We ran r²SCAN+rVV10 on orthorhombic PdTa2Te5 (space group Cmcm) and found that its calculated electronic band gap E_g with SOC included is 0.00 eV.

When trigonal AlCr8HfTa2 (space group P3m1) is calculated with r²SCAN, the stiffness coefficient c11 is 356 GPa, the stiffness coefficient c12 is 165 GPa, the stiffness coefficient c13 is 170 GPa, the stiffness coefficient c33 is 330 GPa, the stiffness coefficient c44 is 75.8 GPa and the stiffness coefficient c14 is 3.3 GPa.

When triclinic HKSe3 (space group P-1) is calculated with r²SCAN+rVV10, the average net Bader charge per K atom is 0.81 e, the average net Bader charge per H atom is -0.08 e and the average net Bader charge per Se atom is -0.24 e.

We ran r²SCAN on tetragonal As2PdRuSr (space group I-4m2) and found that its Sr-4d N(E_F) per eV per Sr atom is 0.46, its Ru-4d N(E_F) per eV per Ru atom is 1.35, its Pd-4d N(E_F) per eV per Pd atom is 0.49, its As-4s N(E_F) per eV per As atom is 0.031 and its As-4p N(E_F) per eV per As atom is 0.43.

When tetragonal AgIn3Mg12 (space group P4/mmm) is calculated with r²SCAN (remark: metallic, and in good metals electrons carry most of the heat), the bulk modulus divided by modulus of rigidity is 2.00, the v_l is 4.64 km/s, the transverse acoustic velocity is 2.54 km/s, the Debye-averaged speed of sound is 2.84 km/s, the Debye temperature (Θ_D) is 303 K and the lower limit of lattice thermal conductivity is 0.70 W/mK.

We ran r²SCAN on Ta3Mo2Rh (space group Cmmm) and found that its Ta-5d N(E_F) per eV per Ta atom is 0.27, its Mo-4d N(E_F) per eV per Mo atom is 0.34 and its Rh-4d N(E_F) per eV per Rh atom is 0.35.

We ran r²SCAN+rVV10 on monoclinic Bi2PaRb2S6 (space group C2/m) and found that its VBM offset between the two spin channels is 1.81 eV and its E_CBM(opposite spin) − E_CBM is 0.03 eV.

We ran HSE06 on trigonal Ca2Cu4GeSi (space group P-3m1) and found that its calculated electronic band gap is 0.00 eV.

We ran r²SCAN+U on monoclinic CsF5Mo (space group C2/c) and found that its electron DOS effective mass is 14 m_e, its effective DOS N_c (T = 300 K) is 1.3e+21 per cm³, its E(next same-spin CB) − E(lowest CB) is 1.06 eV, its density of states effective mass of holes is 30 m_e, its valence band effective density of states N_v at 300 K is 4.2e+21 per cm³ and its spacing between the uppermost valence band and the next one of like spin is 0.00 eV.

We ran r²SCAN on rhombohedral O12PuTa3Tl2 (space group R-3m) and found that its CBM effective mass is 1.80 m_e.

When Ac6UO12 (space group R-3) is calculated with r²SCAN, the mean atomic volume is 18.3 Å^3/atom.

When hexagonal Ba3MnO9Ti2 (space group P6_3mc) is calculated with r²SCAN+U, the m_h* (ab plane) is 2.3 m_e and the c-axis hole mass m_h,c is 3.0 m_e.

We ran r²SCAN on rhombohedral B2Fe7Zr3 (space group R-3m) and found that its incompressibility is 156 GPa.

We ran r²SCAN+rVV10 on triclinic C10H10FeN4O10 (space group P-1) and found that its CBM effective mass is 8.00 m_e.

We ran r²SCAN on tetragonal CuPt3Si4Zr2 (space group P-4m2) and found that its modulus of rigidity (G) is 79.1 GPa, its E is 208 GPa, its Poisson's ratio is 0.31, its density is 9.95 g/cc, its incompressibility K is 185 GPa and its universal elastic anisotropy index is 0.12.

We ran r²SCAN+rVV10 on Nb2MoTe6 (space group C2/m) and found that its Im ε_inter at ħω = 0.5 eV is 27, its Im ε_inter at ħω = 0.75 eV is 15, its Im ε_inter at ħω = 1 eV is 12, its Im ε_inter at ħω = 1.25 eV is 7.9, its Im ε_inter at ħω = 1.5 eV is 7.2 and its Im ε_inter at ħω = 2 eV is 12.